First-principles data

strained cells' stresses (r2SCAN+U) gives the zinc tungsten oxide Zn$_{2}$WO$_{4}$ [C2/c] a longitudinal modulus, as AMSET was given it of 153 GPa.
r2SCAN+rVV10 predicts that the potassium tantalum telluride KTa$_{2}$Te$_{4}$ [Pmm2] has a density of 7.01 g/cm³, an energy above competing phases of 26 meV/atom and a cohesive energy of 4.54 eV/atom.
r2SCAN meta-GGA gives the lithium palladium boride Li$_{2}$Pd$_{3}$B [P4$_{3}$32] an energy of formation of -0.5 eV per atom.
r2SCAN meta-GGA predicts that the lead scandium selenide PbSc$_{4}$Se$_{3}$ [I4/mmm] has a shear modulus of 47 GPa and a Young's modulus of 119 GPa.
r2SCAN meta-GGA predicts that the calcium aluminum nitride Ca$_{3}$AlN$_{3}$ [P2$_{1}$/c] has an energy of formation of -1.2 eV per atom.
AMSET in r2SCAN with spin-orbit coupling predicts that the silver cadmium aluminum selenide AgCd$_{2}$AlSe$_{4}$ [Pmn2$_{1}$] (temperature: 300, carriers: holes, doping: 19) has a mobility of holes at 300 K by AMSET of 14 cm²/(V s), a Seebeck coefficient with 10¹⁹ holes per cm³ at 300 K by AMSET of 321 μV/K and a peak power factor with holes at 300 K by AMSET of 8.6 μW/(cm K²).
PBEsol, with independent particles gives A15 V3Si [Pm-3n] (gap: HSE06, wavelength: 365, period: 100, width: 30, height: 150) a film's refractive index n at 365 nm of 2.58 and a film's extinction coefficient k at 365 nm of 3.77.
r2SCAN meta-GGA predicts that the scandium gallium oxide Sc$_{3}$GaO$_{6}$ [Ia$\bar{3}$] (temperature: 300) has a share of the heat-carrying phonons' scattering that is by four-phonon collisions at 300 K by the Boltzmann equation in r2SCAN of 3.7 %.